Relaxed structures from a DFT study of Cl on C's site at the Si core of the basal 90° Shockley partial in SiC (P63mc)

They can include metastable forms and reference structures, such as a clean host or a free molecule. Learned potentials proposed many of the starting structures, and made any amorphous part.

The defect in the dipole's cell (C447ClSi448, charge +2, net moment 1 μB), relaxed in r2SCAN:
896
Lattice="19.5304 -20.1947 -1.4829 17.7455 20.1947 1.5496 0 0 12.3107" pbc="T T T"
C 7.015 -2.981 -0.083
Si 5.34 -2.254 -0.101
C 19.115 -17.967 -0.025
Si 20.913 -17.343 -0.029
C 15.695 -15.422 -0.006
C 20.99 -15.449 -0.006
Si 17.469 -14.798 -0.002
Si 22.781 -14.828 -0.001
C 17.502 -12.906 0.016
C 22.817 -12.921 0.024
Si 15.738 -12.274 0.018
Si 21.043 -12.287 0.023
Si 26.39 -12.323 0.047
C 10.428 -10.417 0.025
C 15.736 -10.397 0.035
C 21.052 -10.39 0.04
Si 13.961 -9.779 0.035
Si 19.269 -9.761 0.041
Si 24.618 -9.753 0.049
C 8.647 -7.954 0.006
Si 10.419 -7.359 0.038
C 31.825 -5.323 0.037
Si 6.938 -4.854 -0.032
C 33.778 -2.817 0.009
C 28.204 -2.598 0.017
Si 32.045 -2.14 0.027
C 26.399 -10.399 0.053
C 13.938 -7.902 0.051
C 19.246 -7.864 0.059
C 24.616 -7.828 0.06
C 29.984 -7.838 0.064
Si 15.691 -7.26 0.06
Si 21.013 -7.233 0.064
Si 26.396 -7.185 0.067
C 10.411 -5.51 0.061
C 15.638 -5.377 0.082
C 20.959 -5.34 0.081
C 26.386 -5.245 0.073
Si 12.136 -4.821 0.083
Si 17.382 -4.728 0.086
Si 22.719 -4.696 0.092
Si 28.183 -4.584 0.053
C 12.081 -2.936 0.13
C 17.265 -2.836 0.108
C 22.583 -2.802 0.129
Si 15.468 -2.219 0.12
Si 20.753 -2.181 0.115
Si 26.197 -2.037 0.124
C 15.243 -0.334 0.147
C 20.55 -0.301 0.125
Si 18.745 0.327 0.12
Si 10.319 -2.409 0.155
C 25.82 -0.209 0.23
Si 13.417 0.277 0.195
Si 24.023 0.381 0.159
C 9.895 -0.575 0.451
C 8.31 -0.56 1.102
C 4.446 -2.877 1.45
Si 7.892 -2.393 1.443
C 2.941 -0.318 1.417
C 29.663 -0.191 1.362
Si 4.768 0.292 1.368
C 4.944 2.184 1.433
Si 6.782 2.765 1.44
Si 18.258 -17.328 1.515
C 23.662 -15.47 1.534
C 18.334 -15.439 1.533
Si 14.837 -14.773 1.535
Si 20.116 -14.81 1.536
Si 7.768 -7.352 1.538
C 7.78 -5.497 1.522
C 31.026 -2.759 1.546
Si 2.727 -2.213 1.455
Si 34.707 -2.181 1.542
C 34.905 -0.289 1.511
Si 36.707 0.338 1.513
Si 31.444 0.397 1.463
C 31.597 2.279 1.515
Si 33.373 2.889 1.525
Si 28.163 3.033 1.535
C 6.823 4.676 1.495
C 28.178 4.874 1.548
Si 29.949 5.456 1.547
Si 10.437 10.418 1.55
C 15.805 12.309 1.533
C 21.102 12.283 1.535
Si 17.593 12.93 1.53
Si 22.875 12.886 1.536
Si 12.257 12.963 1.536
C 17.653 14.823 1.51
C 22.912 14.762 1.513
Si 14.125 15.479 1.512
Si 19.447 15.451 1.504
C 19.568 17.349 1.474
Si 17.832 17.998 1.478
C 14.858 -12.893 1.554
C 20.154 -12.911 1.557
C 25.49 -12.945 1.578
Si 13.091 -12.27 1.555
Si 18.384 -12.282 1.559
Si 23.714 -12.297 1.568
C 13.087 -10.407 1.57
C 18.388 -10.393 1.576
C 23.726 -10.387 1.583
Si 11.311 -9.808 1.567
Si 16.611 -9.765 1.577
Si 21.94 -9.756 1.583
Si 27.293 -9.754 1.594
C 11.3 -7.947 1.577
C 16.585 -7.876 1.595
C 21.927 -7.849 1.598
C 27.299 -7.815 1.599
Si 13.05 -7.3 1.592
Si 18.345 -7.244 1.6
Si 23.701 -7.21 1.604
Si 29.084 -7.179 1.596
C 13.015 -5.427 1.618
C 18.287 -5.356 1.62
C 23.663 -5.306 1.619
C 29.102 -5.235 1.58
Si 9.542 -4.919 1.602
Si 14.745 -4.753 1.626
Si 20.04 -4.714 1.626
Si 30.942 -4.662 1.574
Si 25.438 -4.64 1.627
C 19.914 -2.822 1.649
C 25.349 -2.741 1.65
Si 18.104 -2.2 1.649
Si 29.241 -2.034 1.555
C 10.507 2.084 1.647
C 15.929 2.202 1.645
C 21.239 2.232 1.633
C 26.428 2.391 1.622
Si 12.299 2.767 1.645
Si 17.689 2.84 1.633
Si 22.977 2.882 1.63
C 12.235 4.672 1.602
C 17.609 4.728 1.606
C 22.916 4.762 1.602
Si 8.628 5.282 1.562
Si 14.018 5.329 1.601
Si 19.373 5.368 1.601
Si 24.66 5.432 1.59
C 8.637 7.218 1.556
C 13.992 7.238 1.577
C 19.337 7.259 1.58
C 24.641 7.299 1.576
C 29.954 7.321 1.564
Si 12.207 7.856 1.57
Si 17.558 7.879 1.576
Si 22.868 7.895 1.576
Si 28.178 7.922 1.565
C 12.211 9.775 1.552
C 17.552 9.771 1.557
C 22.857 9.766 1.562
Si 15.781 10.404 1.552
Si 21.091 10.397 1.555
Si 26.396 10.379 1.566
C 9.558 -3.089 1.665
C 14.643 -2.861 1.656
Si 12.86 -2.262 1.678
Si 23.466 -2.144 1.656
C 17.902 -0.316 1.66
C 23.202 -0.274 1.687
Si 16.09 0.31 1.676
Si 21.397 0.345 1.662
C 12.57 -0.379 1.76
Si 26.632 0.546 1.819
Si 10.701 0.183 1.89
Si 7.496 0.205 2.749
Si 28.833 0.56 2.848
C 5.625 -0.36 2.879
Si 20.913 -17.343 3.048
Si 6.938 -4.854 3.046
C 7.015 -2.981 2.995
Si 5.34 -2.255 2.977
C 32.262 -0.259 3.012
Si 2.089 0.323 2.966
Si 34.061 0.357 3.043
C 7.687 2.104 2.969
C 2.25 2.214 2.987
Si 4.064 2.826 2.98
Si 5.934 5.329 3.036
C 20.296 14.806 3.047
Si 22.078 15.421 3.043
Si 16.796 15.464 3.046
C 16.919 17.362 3.024
C 19.114 -17.967 3.051
C 15.694 -15.422 3.071
C 20.99 -15.449 3.071
Si 17.468 -14.798 3.075
Si 22.781 -14.827 3.076
C 17.501 -12.907 3.094
C 22.817 -12.92 3.101
Si 15.737 -12.275 3.096
Si 21.043 -12.286 3.1
Si 26.39 -12.319 3.123
C 10.428 -10.418 3.103
C 15.735 -10.397 3.112
C 21.053 -10.389 3.117
C 26.4 -10.394 3.129
Si 13.961 -9.78 3.113
Si 19.27 -9.76 3.118
Si 24.618 -9.75 3.125
C 8.647 -7.954 3.083
C 13.938 -7.902 3.129
C 19.248 -7.863 3.136
C 24.616 -7.827 3.138
C 29.978 -7.825 3.131
Si 10.419 -7.359 3.116
Si 15.691 -7.26 3.137
Si 21.016 -7.231 3.14
Si 26.396 -7.179 3.14
C 10.411 -5.51 3.139
C 31.823 -5.317 3.112
Si 28.181 -4.577 3.118
C 33.76 -2.811 3.08
C 28.173 -2.601 3.086
Si 32.004 -2.14 3.068
C 34.217 2.243 3.061
C 29.01 2.402 3.052
Si 9.544 2.689 3.139
Si 30.772 2.95 3.058
C 9.528 4.626 3.118
C 14.931 4.71 3.145
C 20.27 4.739 3.143
C 25.543 4.83 3.131
C 30.815 4.819 3.081
Si 11.32 5.292 3.132
Si 16.705 5.354 3.14
Si 22.025 5.384 3.137
Si 27.297 5.471 3.095
C 11.311 7.219 3.11
C 16.67 7.252 3.118
C 21.994 7.268 3.118
C 27.293 7.327 3.103
Si 9.532 7.857 3.096
Si 14.886 7.87 3.113
Si 20.219 7.884 3.115
Si 25.518 7.913 3.112
C 9.538 9.786 3.085
C 14.885 9.772 3.094
C 20.208 9.767 3.097
C 25.51 9.772 3.106
Si 13.111 10.41 3.089
Si 18.442 10.402 3.092
Si 23.738 10.386 3.098
C 13.133 12.326 3.075
C 18.461 12.299 3.072
C 23.74 12.258 3.08
Si 14.932 12.94 3.07
Si 20.24 12.917 3.07
C 14.987 14.838 3.053
C 15.638 -5.377 3.16
C 20.963 -5.338 3.158
C 26.385 -5.251 3.152
Si 12.135 -4.821 3.161
Si 17.381 -4.728 3.163
Si 22.726 -4.691 3.163
C 12.081 -2.936 3.208
C 17.262 -2.837 3.184
C 22.61 -2.798 3.186
Si 10.318 -2.409 3.233
Si 15.467 -2.219 3.197
Si 20.771 -2.182 3.183
Si 26.21 -2.057 3.194
C 15.242 -0.334 3.224
C 20.556 -0.302 3.195
Si 18.749 0.326 3.193
Si 24.027 0.376 3.238
C 13.239 2.17 3.196
C 18.595 2.217 3.174
C 23.859 2.262 3.173
Si 15.011 2.818 3.179
Si 20.344 2.856 3.167
Si 25.563 2.972 3.16
C 25.824 -0.215 3.322
Si 13.417 0.277 3.272
C 9.895 -0.575 3.529
C 8.31 -0.56 4.18
C 29.631 -0.179 4.431
Si 4.768 0.292 4.446
C 4.446 -2.877 4.528
Si 7.892 -2.393 4.52
Si 2.727 -2.213 4.533
Si 29.238 -2.028 4.548
C 2.941 -0.318 4.495
Si 31.427 0.401 4.531
C 4.944 2.184 4.51
Si 6.782 2.765 4.517
C 18.024 19.893 4.532
Si 18.259 -17.327 4.592
C 23.661 -15.47 4.611
C 18.334 -15.438 4.611
Si 14.837 -14.772 4.613
Si 20.117 -14.81 4.613
C 14.858 -12.893 4.631
C 20.154 -12.911 4.634
Si 13.091 -12.272 4.633
Si 18.385 -12.282 4.636
Si 23.714 -12.297 4.645
C 13.087 -10.408 4.648
Si 11.311 -9.808 4.645
Si 7.768 -7.352 4.616
C 7.781 -5.497 4.599
Si 30.939 -4.661 4.644
C 31.022 -2.754 4.616
Si 34.706 -2.18 4.606
C 34.901 -0.289 4.583
Si 36.706 0.338 4.588
C 31.593 2.28 4.591
Si 33.371 2.889 4.6
Si 28.162 3.029 4.608
C 6.823 4.676 4.573
C 28.177 4.871 4.624
Si 8.628 5.283 4.639
Si 29.948 5.454 4.624
C 8.637 7.218 4.633
C 29.954 7.32 4.641
Si 12.206 7.859 4.647
Si 28.178 7.921 4.644
C 12.208 9.777 4.629
C 17.552 9.771 4.634
C 22.857 9.766 4.639
Si 10.434 10.431 4.622
Si 15.782 10.404 4.629
Si 21.091 10.396 4.633
Si 26.396 10.379 4.644
C 15.806 12.308 4.611
C 21.102 12.282 4.613
Si 17.594 12.929 4.607
Si 22.875 12.886 4.614
Si 12.251 12.969 4.609
C 17.654 14.823 4.588
C 22.912 14.762 4.591
Si 14.118 15.484 4.587
Si 19.448 15.451 4.582
C 19.57 17.348 4.551
Si 17.835 17.998 4.555
C 25.49 -12.945 4.654
C 18.388 -10.393 4.653
C 23.726 -10.387 4.66
Si 16.611 -9.765 4.655
Si 21.94 -9.756 4.659
Si 27.292 -9.753 4.67
C 11.3 -7.947 4.655
C 16.585 -7.876 4.673
C 21.927 -7.849 4.676
C 27.298 -7.815 4.677
Si 13.05 -7.3 4.67
Si 18.345 -7.244 4.677
Si 23.701 -7.211 4.678
Si 29.083 -7.178 4.664
C 13.015 -5.426 4.696
C 18.287 -5.356 4.697
C 23.662 -5.307 4.697
C 29.1 -5.233 4.661
Si 9.542 -4.919 4.679
Si 14.745 -4.753 4.703
Si 20.04 -4.714 4.699
Si 25.437 -4.641 4.695
C 9.558 -3.089 4.743
C 14.643 -2.861 4.734
C 19.914 -2.822 4.715
C 25.346 -2.743 4.732
Si 18.104 -2.2 4.721
Si 23.462 -2.145 4.723
C 17.902 -0.316 4.734
Si 21.39 0.344 4.735
C 10.507 2.084 4.725
C 15.929 2.202 4.721
C 21.237 2.233 4.71
C 26.425 2.39 4.703
Si 12.299 2.767 4.722
Si 17.689 2.84 4.708
Si 22.975 2.883 4.706
C 12.235 4.672 4.68
C 17.609 4.728 4.683
C 22.916 4.763 4.679
Si 14.018 5.33 4.678
Si 19.373 5.368 4.677
Si 24.66 5.432 4.668
C 13.991 7.239 4.655
C 19.337 7.259 4.657
C 24.641 7.299 4.654
Si 17.558 7.879 4.653
Si 22.868 7.895 4.654
Si 12.86 -2.262 4.756
C 12.57 -0.379 4.838
C 23.189 -0.275 4.762
Si 16.09 0.31 4.752
Si 26.602 0.545 4.91
Si 10.701 0.183 4.968
Si 7.496 0.205 5.827
Si 28.801 0.579 5.925
C 5.625 -0.36 5.957
Si 2.088 0.323 6.043
C 7.688 2.104 6.047
C 19.114 -17.967 6.128
Si 20.913 -17.343 6.126
C 15.696 -15.42 6.149
C 20.99 -15.449 6.148
Si 6.938 -4.854 6.124
C 7.015 -2.981 6.072
Si 5.34 -2.254 6.054
Si 32.044 -2.136 6.109
C 32.261 -0.254 6.082
Si 34.064 0.36 6.115
C 2.25 2.214 6.065
C 34.217 2.245 6.137
C 29.01 2.409 6.129
Si 4.064 2.826 6.057
Si 30.772 2.953 6.133
Si 5.933 5.329 6.112
C 13.133 12.326 6.149
C 18.461 12.299 6.15
Si 14.931 12.94 6.145
Si 20.24 12.917 6.148
C 14.987 14.839 6.127
C 20.296 14.806 6.125
Si 22.078 15.421 6.121
Si 16.796 15.464 6.122
C 16.918 17.362 6.097
Si 17.47 -14.797 6.153
Si 22.781 -14.828 6.153
C 17.502 -12.906 6.172
C 22.817 -12.921 6.178
Si 15.737 -12.275 6.173
Si 21.043 -12.287 6.177
Si 26.39 -12.322 6.199
C 10.428 -10.418 6.181
C 15.736 -10.397 6.19
C 21.052 -10.39 6.194
C 26.399 -10.399 6.204
Si 13.961 -9.78 6.19
Si 19.269 -9.761 6.196
Si 24.618 -9.753 6.202
C 8.647 -7.954 6.161
C 13.939 -7.902 6.207
C 19.246 -7.864 6.213
C 24.616 -7.828 6.216
C 29.983 -7.836 6.198
Si 10.419 -7.359 6.193
Si 15.691 -7.26 6.214
Si 21.013 -7.233 6.216
Si 26.396 -7.185 6.214
C 10.411 -5.51 6.217
C 15.639 -5.377 6.237
C 20.959 -5.34 6.236
C 31.823 -5.321 6.185
C 26.384 -5.244 6.233
Si 12.136 -4.821 6.238
Si 17.382 -4.728 6.24
Si 22.719 -4.696 6.235
Si 28.18 -4.583 6.186
C 22.584 -2.802 6.246
C 33.775 -2.815 6.151
C 28.193 -2.596 6.166
Si 9.544 2.689 6.216
Si 20.34 2.858 6.242
Si 25.561 2.972 6.24
C 9.528 4.626 6.195
C 14.931 4.71 6.222
C 20.268 4.741 6.22
C 25.542 4.829 6.21
C 30.815 4.819 6.159
Si 11.32 5.292 6.209
Si 16.705 5.354 6.217
Si 22.023 5.387 6.213
Si 27.299 5.465 6.175
C 11.311 7.219 6.187
C 16.67 7.252 6.195
C 21.993 7.269 6.195
C 27.294 7.323 6.182
Si 9.532 7.857 6.171
Si 14.886 7.87 6.19
Si 20.218 7.885 6.193
Si 25.518 7.912 6.19
C 9.538 9.787 6.159
C 14.885 9.772 6.171
C 20.208 9.768 6.175
C 25.511 9.771 6.183
Si 13.111 10.41 6.164
Si 18.441 10.402 6.17
Si 23.738 10.385 6.176
C 23.74 12.257 6.157
C 12.081 -2.936 6.285
C 17.265 -2.836 6.261
Si 10.319 -2.409 6.31
Si 15.468 -2.219 6.274
Si 20.753 -2.181 6.252
Si 26.186 -2.041 6.264
C 15.243 -0.334 6.301
C 20.546 -0.301 6.269
Si 13.418 0.277 6.349
Si 18.742 0.327 6.269
Si 23.999 0.38 6.309
C 13.239 2.17 6.273
C 18.592 2.218 6.25
C 23.853 2.265 6.252
Si 15.011 2.818 6.256
C 25.78 -0.218 6.396
C 9.895 -0.575 6.606
Si 29.467 -1.931 7.345
C 8.31 -0.56 7.258
C 29.665 -0.145 7.502
Si 4.768 0.292 7.524
C 4.445 -2.877 7.606
Si 7.892 -2.393 7.598
Si 2.726 -2.213 7.61
C 2.941 -0.318 7.572
Si 31.458 0.423 7.613
C 4.944 2.184 7.588
Si 6.782 2.765 7.595
C 6.823 4.676 7.65
C 19.568 17.349 7.629
Si 17.832 17.998 7.632
C 18.021 19.893 7.609
Si 18.26 -17.327 7.671
C 23.661 -15.47 7.689
C 18.335 -15.438 7.688
Si 14.836 -14.775 7.691
Si 20.117 -14.81 7.691
C 14.857 -12.895 7.709
C 20.154 -12.911 7.712
C 25.49 -12.946 7.732
Si 13.091 -12.272 7.711
Si 18.385 -12.281 7.714
Si 23.713 -12.3 7.722
C 13.087 -10.408 7.725
C 18.388 -10.393 7.731
C 23.724 -10.391 7.736
Si 11.312 -9.808 7.722
Si 16.611 -9.765 7.732
Si 21.937 -9.759 7.737
Si 27.291 -9.77 7.745
C 11.3 -7.947 7.732
Si 7.768 -7.352 7.694
Si 13.051 -7.299 7.747
Si 29.094 -7.237 7.731
C 7.781 -5.497 7.677
C 29.107 -5.261 7.726
Si 30.957 -4.679 7.721
C 31.064 -2.768 7.681
Si 34.702 -2.178 7.689
C 34.898 -0.287 7.659
Si 36.705 0.338 7.665
C 31.601 2.29 7.668
Si 33.377 2.894 7.678
Si 28.164 3.014 7.692
C 28.178 4.86 7.706
Si 8.628 5.282 7.716
Si 24.658 5.433 7.746
Si 29.948 5.45 7.703
C 8.637 7.218 7.709
C 13.992 7.239 7.732
C 19.337 7.259 7.735
C 24.641 7.3 7.731
C 29.953 7.317 7.719
Si 12.207 7.857 7.724
Si 17.558 7.879 7.731
Si 22.867 7.895 7.731
Si 28.178 7.92 7.722
C 12.211 9.775 7.706
C 17.552 9.771 7.712
C 22.856 9.766 7.717
Si 10.436 10.419 7.694
Si 15.781 10.404 7.706
Si 21.09 10.396 7.711
Si 26.397 10.379 7.721
C 15.805 12.309 7.688
C 21.102 12.282 7.69
Si 17.593 12.93 7.685
Si 22.875 12.886 7.691
Si 12.257 12.964 7.683
C 17.653 14.824 7.665
C 22.912 14.762 7.668
Si 14.123 15.48 7.662
Si 19.447 15.451 7.659
C 16.585 -7.876 7.75
C 21.922 -7.852 7.753
C 27.296 -7.83 7.752
Si 18.345 -7.244 7.755
Si 23.693 -7.219 7.754
C 13.015 -5.426 7.773
C 18.287 -5.356 7.775
C 23.655 -5.313 7.776
Si 9.542 -4.919 7.757
Si 14.746 -4.753 7.781
Si 20.039 -4.714 7.778
Si 25.42 -4.661 7.765
C 9.558 -3.089 7.821
C 14.645 -2.861 7.812
C 19.915 -2.82 7.796
C 25.289 -2.755 7.784
Si 12.861 -2.261 7.833
Si 18.103 -2.199 7.8
Si 23.38 -2.138 7.782
C 17.901 -0.315 7.813
C 23.162 -0.267 7.837
Si 16.089 0.31 7.83
Si 21.369 0.351 7.81
C 10.508 2.084 7.802
C 15.928 2.203 7.799
C 21.23 2.237 7.787
C 26.425 2.38 7.78
Si 12.299 2.767 7.8
Si 17.688 2.84 7.787
Si 22.965 2.892 7.779
C 12.235 4.671 7.757
C 17.609 4.728 7.761
C 22.912 4.768 7.756
Si 14.018 5.329 7.756
Si 19.372 5.368 7.755
C 12.571 -0.378 7.916
Si 26.605 0.53 7.948
Si 10.701 0.183 8.046
Si 7.496 0.205 8.904
C 5.625 -0.36 9.034
C 7.015 -2.981 9.15
Si 5.34 -2.254 9.132
Si 2.088 0.323 9.12
Si 28.802 0.528 9.061
C 7.687 2.104 9.124
C 2.249 2.214 9.142
Si 4.064 2.826 9.135
C 19.115 -17.967 9.207
Si 20.913 -17.343 9.204
C 15.696 -15.42 9.227
C 20.99 -15.449 9.226
Si 17.47 -14.797 9.231
Si 22.781 -14.828 9.232
C 17.502 -12.906 9.249
C 8.648 -7.954 9.239
Si 6.938 -4.854 9.201
C 33.76 -2.81 9.235
Si 32.022 -2.123 9.224
C 32.262 -0.25 9.165
Si 34.069 0.36 9.196
C 34.219 2.245 9.216
C 29.014 2.374 9.212
Si 30.773 2.944 9.216
C 30.813 4.813 9.238
Si 5.933 5.328 9.19
Si 9.533 7.853 9.249
C 9.539 9.784 9.237
C 14.885 9.772 9.249
Si 13.111 10.408 9.242
Si 18.441 10.403 9.247
C 13.132 12.327 9.227
C 18.461 12.299 9.227
C 23.74 12.257 9.235
Si 14.932 12.94 9.224
Si 20.24 12.917 9.225
C 14.987 14.84 9.206
C 20.295 14.806 9.203
Si 22.078 15.421 9.198
Si 16.797 15.465 9.2
C 16.914 17.363 9.177
C 22.817 -12.921 9.256
Si 15.737 -12.275 9.251
Si 21.043 -12.288 9.255
Si 26.39 -12.325 9.279
C 10.428 -10.418 9.258
C 15.736 -10.397 9.267
C 21.052 -10.391 9.273
C 26.398 -10.401 9.284
Si 13.961 -9.78 9.267
Si 19.269 -9.761 9.274
Si 24.612 -9.765 9.28
C 13.939 -7.902 9.284
C 19.246 -7.864 9.291
C 24.602 -7.841 9.294
C 29.981 -7.84 9.286
Si 10.419 -7.359 9.271
Si 15.691 -7.26 9.292
Si 21.012 -7.234 9.295
Si 26.377 -7.242 9.296
C 10.411 -5.51 9.294
C 15.639 -5.376 9.315
C 20.957 -5.34 9.314
C 26.364 -5.279 9.309
C 31.826 -5.316 9.265
Si 28.182 -4.972 9.282
Si 12.136 -4.821 9.316
Si 17.382 -4.728 9.318
Si 22.716 -4.697 9.319
C 17.266 -2.835 9.34
C 22.586 -2.797 9.343
Cl 28.153 -2.53 9.252
Si 20.748 -2.178 9.339
C 18.591 2.218 9.33
C 23.841 2.282 9.326
Si 9.544 2.689 9.294
Si 15.011 2.818 9.334
Si 20.339 2.859 9.323
Si 25.561 2.971 9.316
C 9.528 4.625 9.273
C 14.932 4.71 9.3
C 20.268 4.741 9.299
C 25.541 4.829 9.285
Si 11.32 5.291 9.287
Si 16.705 5.354 9.295
Si 22.022 5.387 9.293
Si 27.297 5.466 9.251
C 11.312 7.218 9.265
C 16.67 7.252 9.273
C 21.993 7.269 9.274
C 27.293 7.324 9.258
Si 14.886 7.869 9.268
Si 20.218 7.885 9.271
Si 25.518 7.912 9.267
C 20.208 9.768 9.253
C 25.511 9.771 9.261
Si 23.738 10.385 9.253
C 12.081 -2.936 9.363
Si 10.319 -2.409 9.388
Si 15.469 -2.219 9.352
Si 25.686 -1.951 9.361
C 15.244 -0.334 9.379
C 20.546 -0.298 9.354
Si 13.418 0.277 9.428
Si 18.741 0.328 9.351
Si 23.957 0.416 9.386
C 13.239 2.17 9.351
C 25.744 -0.17 9.465
C 9.895 -0.575 9.684
C 8.31 -0.56 10.335
C 29.694 -0.17 10.639
Si 4.768 0.292 10.601
Si 18.26 -17.327 10.749
C 4.445 -2.877 10.683
Si 7.892 -2.393 10.676
Si 2.726 -2.213 10.688
C 2.94 -0.318 10.65
C 34.902 -0.288 10.739
Si 36.707 0.338 10.744
Si 31.471 0.413 10.708
C 4.944 2.184 10.665
Si 6.782 2.765 10.673
C 6.823 4.676 10.728
C 17.653 14.824 10.742
C 22.912 14.762 10.746
Si 14.126 15.485 10.742
Si 19.447 15.451 10.737
C 19.567 17.349 10.706
Si 17.832 17.998 10.71
C 18.021 19.893 10.686
C 23.661 -15.47 10.767
C 18.335 -15.438 10.766
Si 14.838 -14.772 10.769
Si 20.117 -14.81 10.769
C 14.859 -12.893 10.787
C 20.154 -12.911 10.79
C 25.49 -12.946 10.811
Si 13.092 -12.271 10.788
Si 18.385 -12.282 10.792
Si 23.713 -12.3 10.802
C 13.087 -10.407 10.802
C 18.388 -10.394 10.809
C 23.724 -10.391 10.817
Si 11.312 -9.808 10.8
Si 16.611 -9.765 10.81
Si 21.938 -9.759 10.816
Si 27.291 -9.77 10.83
C 11.3 -7.947 10.81
C 16.585 -7.876 10.828
C 21.923 -7.852 10.832
C 27.296 -7.83 10.834
Si 7.768 -7.352 10.771
Si 13.05 -7.299 10.825
Si 18.345 -7.244 10.833
Si 23.693 -7.219 10.839
Si 29.095 -7.24 10.841
C 7.781 -5.497 10.755
C 29.111 -5.267 10.83
Si 9.542 -4.919 10.834
Si 30.961 -4.681 10.808
C 31.068 -2.774 10.79
Si 34.703 -2.179 10.77
C 31.604 2.286 10.751
Si 33.379 2.893 10.759
Si 28.164 3.022 10.765
C 12.235 4.671 10.835
C 17.609 4.728 10.839
C 22.913 4.767 10.836
C 28.179 4.866 10.779
Si 8.628 5.281 10.794
Si 14.019 5.328 10.833
Si 19.372 5.368 10.834
Si 24.659 5.432 10.824
Si 29.949 5.453 10.78
C 8.638 7.217 10.788
C 13.993 7.238 10.81
C 19.337 7.259 10.813
C 24.641 7.299 10.809
C 29.954 7.319 10.797
Si 12.208 7.855 10.802
Si 17.558 7.879 10.809
Si 22.867 7.895 10.81
Si 28.179 7.921 10.798
C 12.211 9.773 10.784
C 17.552 9.771 10.79
C 22.856 9.766 10.795
Si 10.438 10.414 10.777
Si 15.781 10.404 10.784
Si 21.09 10.397 10.788
Si 26.397 10.379 10.799
C 15.805 12.309 10.766
C 21.102 12.283 10.768
Si 17.593 12.93 10.763
Si 22.875 12.886 10.769
Si 12.257 12.961 10.764
C 13.015 -5.426 10.851
C 18.287 -5.356 10.853
C 23.654 -5.313 10.852
Si 14.745 -4.753 10.859
Si 20.038 -4.714 10.858
Si 25.419 -4.66 10.871
C 9.558 -3.089 10.898
C 14.645 -2.861 10.889
C 19.915 -2.82 10.88
C 25.284 -2.756 10.921
Si 12.861 -2.261 10.911
Si 18.103 -2.199 10.881
Si 23.38 -2.137 10.912
C 17.902 -0.315 10.893
C 23.173 -0.267 10.925
Si 16.089 0.31 10.909
Si 21.375 0.351 10.9
C 10.508 2.084 10.88
C 15.928 2.203 10.878
C 21.232 2.236 10.867
C 26.426 2.389 10.852
Si 12.299 2.766 10.878
Si 17.688 2.84 10.866
Si 22.968 2.891 10.867
C 12.571 -0.378 10.993
Si 26.639 0.544 11.037
Si 29.455 -1.934 11.056
Si 10.701 0.183 11.123
Si 7.496 0.205 11.982
C 5.625 -0.36 12.112
Si 28.829 0.578 12.129
Si 2.088 0.323 12.198
C 7.687 2.104 12.202
C 2.25 2.214 12.22
Si 4.064 2.826 12.213
C 32.282 -0.26 12.251
Si 34.074 0.358 12.28
C 34.22 2.244 12.295
C 29.014 2.412 12.291
Si 30.777 2.954 12.295
C 30.817 4.82 12.315
Si 5.933 5.328 12.269
Si 27.298 5.468 12.327
C 11.312 7.218 12.343
C 27.294 7.325 12.335
Si 9.533 7.853 12.328
Si 14.886 7.869 12.346
Si 20.218 7.885 12.349
Si 25.518 7.913 12.345
C 9.54 9.783 12.318
C 14.885 9.772 12.327
C 20.208 9.768 12.33
C 25.511 9.771 12.339
Si 13.111 10.408 12.321
Si 18.441 10.403 12.325
Si 23.738 10.385 12.331
C 13.132 12.327 12.306
C 18.461 12.299 12.305
C 23.74 12.257 12.313
Si 14.932 12.94 12.302
Si 20.24 12.917 12.303
C 14.987 14.84 12.283
C 20.295 14.806 12.28
Si 22.078 15.421 12.276
Si 16.797 15.465 12.278
C 16.915 17.363 12.254
C 13.239 2.17 12.429
C 18.593 2.218 12.408
C 23.857 2.264 12.403
Si 9.544 2.689 12.372
Si 15.011 2.818 12.412
Si 20.342 2.858 12.404
Si 25.564 2.971 12.392
C 9.528 4.625 12.351
C 14.932 4.71 12.378
C 20.269 4.741 12.377
C 25.543 4.83 12.363
Si 11.32 5.291 12.365
Si 16.705 5.354 12.373
Si 22.023 5.387 12.373
C 16.67 7.252 12.351
C 21.993 7.269 12.352
C 18.021 19.893 13.765
